DFT results

La<sub>11</sub>Al<sub>12</sub>O<sub>35</sub> [Amm2, no. 38] | r2SCAN | bulk elastic modulus: 192 GPa
YSi [Fm-3m, no. 225] | r2SCAN+rVV10 | calculated VBM–CBM gap: 0.0 eV [expt.: YSi (Cmcm): band gap = 0 eV (metallic, no gap)]